Computed values

crystal & system & functional & remark & Eckart tunnelling factor κ at 100 °C for the highest TS & Eckart tunnelling factor κ at 200 °C for the highest TS & Eckart tunnelling factor κ at 300 °C for the highest TS & Eckart tunnelling factor κ at 400 °C for the highest TS \\
\hline
gas-phase ligand transfer Sc(N(CH3)2)3 + Si2H6 -> ScH(N(CH3)2)2 + CH3N(CH3)SiH2SiH3 & - & ωB97M-V//ωB97X-D3(BJ) & - & 1 & 1 & 1 & 1 \\
RuCl2(CO)3 + Al(CH3)3 → Ru(CH3)Cl(CO)3 + Al(CH3)2Cl (gas-phase ligand exchange) & - & ωB97M-V//ωB97X-D3(BJ) (ωB97X-V for some structures) & - & 1 & 1 & 1 & 1 \\
gas-phase reaction Ru(C2H5)Cp(CO)2 + Si(OH)(NH2)3 → Ru(OSi(NH2)3)Cp(CO)2 + C2H6 & second reactant: a molecular model of a silanol on nitride; surface modeled: silicon nitride & ωB97M-V//ωB97X-D3(BJ) & another of the model's groups binds in the highest saddle, which may lie too low & 5.5 & 2.5 & 1.8 & 1.5 \\
gas-phase conversion of VOCl3 to VO(SiHCl2)Cl2 via silylation by SiH2Cl2 with release of HCl & - & ωB97M-V//ωB97X-D3(BJ) & - & 1.1 & 1.1 & 1.1 & 1 \\